Q: What does r2SCAN meta-GGA give for an O atom (bonded to 1 In and 3 Zn; 3.33 Å from the defect) at an O vacancy (charge 0; the missing O was bonded to 1 Ga and 2 Zn; nearest metals Zn at 1.7 Å, Ga at 1.9 Å, Zn at 2.5 Å, Zn at 3.3 Å and Ga at 3.8 Å) in low-density a-InGaZnO₄ (ρ = 5.53 g/cm³) (remark: such values missed their lab check; a learned potential made the glass; it may ionize in a larger cell)?
A: The quadrupole coupling C_Q of ¹⁷O is 1.97 MHz and the field-gradient asymmetry η is 0.39.

Q: What does HSE06 on r2SCAN geometries give for an O atom (bonded to 4 Ga; 3.70 Å from the defect) at interstitial H (charge +1; as a hydroxyl; nearest metals Ga at 2.4 Å, Ga at 2.6 Å, Ga at 2.6 Å, Ga at 3.1 Å and Ga at 3.4 Å) in Ga₂O₃ (amorphous) (remark: such values missed their lab check; a learned potential made the glass; includes a lasting rearrangement of the glass)?
A: The quadrupole coupling C_Q of ¹⁷O is -0.74 MHz.

Q: What does HSE06 on r2SCAN geometries give for an O atom (bonded to 2 In and 1 Ga at 1.83 to 2.30 Å) in amorphous In-Ga-O with In:Ga = 2:1 (melt-quench model no. 1, without defects) (remark: such values missed their lab check; a learned potential made the glass)?
A: The quadrupole coupling C_Q of ¹⁷O is 5.46 MHz.

Q: What does LAK on r2SCAN geometries give for an O atom (bonded to 1 In and 2 Ga; 2.84 Å from the defect) at interstitial H (charge +1; as a hydroxyl; nearest metals Zn at 2.2 Å, Ga at 2.5 Å, In at 2.6 Å, In at 2.9 Å and In at 2.9 Å) in amorphous multicomponent oxide with In, Ga and Zn cations in a mole ratio of 3:1:2 (remark: such values missed their lab check; a learned potential made the glass)?
A: The quadrupole coupling C_Q of ¹⁷O is 4.91 MHz.

Task: estimate the LAK on r2SCAN geometries result for an O atom (bonded to 4 In; 3.12 Å from the defect) at interstitial H (charge -1; as a hydroxyl; nearest metals In at 2.7 Å, In at 2.8 Å, In at 2.9 Å, In at 3.0 Å and Zn at 3.1 Å) in amorphous In-Ga-Zn oxide (In:Ga:Zn = 3:1:1) (remark: such values missed their lab check; a learned potential made the glass; metals trap two of the electrons, and in HSE06 such forms are almost never as stable as charge +1; includes a lasting rearrangement of the glass).
Answer: quadrupole coupling C_Q of ¹⁷O -2.80 MHz

Task: estimate the r2SCAN meta-GGA result for an O atom (bonded to 3 Zn at 1.86 to 1.88 Å) in amorphous multicomponent oxide with In, Ga and Zn cations in a mole ratio of 1:1:4 (melt-quench model no. 2, without defects) (remark: such values missed their lab check; a learned potential made the glass).
Answer: quadrupole coupling C_Q of ¹⁷O 4.63 MHz and field-gradient asymmetry η 0.45

Task: estimate the r2SCAN with semicore states result for an O atom (bonded to 1 In, 1 Ga and 2 Zn at 1.87 to 2.26 Å) in amorphous multicomponent oxide with In, Ga and Zn cations in a mole ratio of 2:1:2 (melt-quench model no. 4, without defects) (remark: such values missed their lab check; a learned potential made the glass).
Answer: quadrupole coupling C_Q of ¹⁷O 2.17 MHz

Task: estimate the LAK on r2SCAN geometries result for an O atom (bonded to 1 Ga and 2 Zn; 3.43 Å from the defect) at interstitial H (charge -1; as a hydroxyl; nearest metals Zn at 2.3 Å, Zn at 2.5 Å, Zn at 2.6 Å, In at 2.9 Å and Zn at 2.9 Å) in amorphous multicomponent oxide with In, Ga and Zn cations in a mole ratio of 1:1:2 (remark: such values missed their lab check; a learned potential made the glass; it may ionize in a larger cell; metals trap two of the electrons, and in HSE06 such forms are almost never as stable as charge +1; includes a lasting rearrangement of the glass).
Answer: quadrupole coupling C_Q of ¹⁷O 4.35 MHz

Task: estimate the r2SCAN meta-GGA result for an O atom (bonded to 4 In; 3.71 Å from the defect) at an O vacancy (charge +2; the missing O was bonded to 4 In; nearest metals In at 2.2 Å, In at 2.4 Å, In at 2.4 Å, In at 2.7 Å and In at 4.0 Å) in In₂O₃ (amorphous) (remark: such values missed their lab check; a learned potential made the glass).
Answer: quadrupole coupling C_Q of ¹⁷O -1.73 MHz and field-gradient asymmetry η 0.32

Q: What does LAK on r2SCAN geometries give for an O atom (bonded to 3 Ga; to 1 In and 3 Ga without the defect; 3.28 Å from the defect) at an O vacancy holding one H (charge -1; as H on metal; the missing O was bonded to 3 Ga; nearest metals Ga at 1.5 Å, Ga at 1.6 Å, Ga at 2.1 Å, Ga at 2.7 Å and Ga at 3.4 Å) in amorphous multicomponent oxide with In, Ga and Zn cations in a mole ratio of 1:4:1 (remark: such values missed their lab check; a learned potential made the glass; metals trap two of the electrons, and in HSE06 such forms are almost never as stable as charge +1)?
A: The quadrupole coupling C_Q of ¹⁷O is 3.06 MHz.

Q: What does LAK on r2SCAN geometries give for an O atom (bonded to 3 In and 1 Ga; 2.52 Å from the defect) at interstitial H (charge +1; as a hydroxyl; nearest metals In at 2.5 Å, In at 2.7 Å, In at 2.7 Å, In at 2.7 Å and Zn at 2.7 Å) in amorphous multicomponent oxide with In, Ga and Zn cations in a mole ratio of 2:2:1 (remark: such values missed their lab check; a learned potential made the glass; includes a lasting rearrangement of the glass; the sign means little, as η is near 1)?
A: The quadrupole coupling C_Q of ¹⁷O is -1.52 MHz.

Task: estimate the r2SCAN with semicore states result for an O atom (bonded to 1 In, 1 Ga and 1 Zn at 1.83 to 2.19 Å) in amorphous multicomponent oxide with In, Ga and Zn cations in a mole ratio of 1:3:2 (melt-quench model no. 4, without defects) (remark: such values missed their lab check; a learned potential made the glass).
Answer: quadrupole coupling C_Q of ¹⁷O 4.52 MHz

Q: What does HSE06 on r2SCAN geometries give for an O atom (bonded to 2 In and 2 Zn; 2.62 Å from the defect) at an O vacancy holding two H (charge 0; as two H on metals; the missing O was bonded to 3 In and 1 Zn; nearest metals Zn at 2.1 Å, In at 2.2 Å, In at 2.3 Å, In at 2.5 Å and Zn at 3.1 Å) in amorphous In-Ga-Zn oxide (In:Ga:Zn = 4:2:3) (remark: such values missed their lab check; a learned potential made the glass)?
A: The quadrupole coupling C_Q of ¹⁷O is 2.97 MHz.

Task: estimate the r2SCAN meta-GGA result for an O atom (bonded to 2 In and 1 Zn; 1.66 Å from the defect) at interstitial H (charge -1; as a hydroxyl; nearest metals Zn at 2.7 Å, In at 2.8 Å, In at 2.8 Å, In at 2.8 Å and Zn at 2.9 Å) in amorphous multicomponent oxide with In, Ga and Zn cations in a mole ratio of 5:1:3 (remark: such values missed their lab check; a learned potential made the glass; it may ionize in a larger cell; metals trap two of the electrons, and in HSE06 such forms are almost never as stable as charge +1; includes a lasting rearrangement of the glass).
Answer: quadrupole coupling C_Q of ¹⁷O -3.94 MHz and field-gradient asymmetry η 0.72

Task: estimate the r2SCAN meta-GGA result for an O atom (bonded to 3 Zn; 3.31 Å from the defect) at an O vacancy (charge +2; the missing O was bonded to 4 Zn; nearest metals Zn at 2.4 Å, Zn at 2.5 Å, Zn at 2.5 Å, Zn at 2.6 Å and Zn at 2.8 Å) in amorphous In-Zn-O with In:Zn = 1:3 (remark: such values missed their lab check; a learned potential made the glass; the sign means little, as η is near 1).
Answer: quadrupole coupling C_Q of ¹⁷O -4.46 MHz and field-gradient asymmetry η 0.99

Task: estimate the r2SCAN meta-GGA result for an O atom (bonded to 1 In and 2 Ga; 3.63 Å from the defect) at interstitial H (charge +1; as a hydroxyl; nearest metals Ga at 2.4 Å, In at 2.5 Å, Ga at 2.6 Å, In at 2.7 Å and Ga at 2.8 Å) in amorphous In-Ga oxide (In:Ga = 1:2) (remark: such values missed their lab check; a learned potential made the glass).
Answer: quadrupole coupling C_Q of ¹⁷O 5.37 MHz and field-gradient asymmetry η 0.86